First-principles data

r2SCAN run on Gd2Ti1.5Sn0.5O7 [Fd-3m], random alloy finished: mean nearest neighbour distances (Ti–O) = 1.97 Å, mean nearest neighbour distances (Sn–O) = 2.05 Å